Q: What does PBEsol give for Sb substitution for Si at the Σ11 (113)[1-10] symmetric tilt GB in fluorite NiSi2 (1 solute atom per 0.72 nm²) (remark: not checked against measurements)?
A: The solute segregation energy to the energetically preferred site from a substitutional site in bulk NiSi2 (negative if bound) is -1.72 eV.

Task: estimate the r2SCAN result for Cl substituting for Si at the coincidence interface of Si-terminated NiSi2(111) with Ti-terminated TiN(111) (substituting for Si 0.6 Å from the interface plane, one solute atom per 0.88 nm², matched at 7:12 surface cells, rotated by 10.9°, TiN strained by -2.8% and -2.8%) (remark: not checked against measurements; an idealized interface, with no sites tried inside the TiN).
Answer: E_seg relative to a substitutional site in bulk NiSi2 (negative if bound) -1.47 eV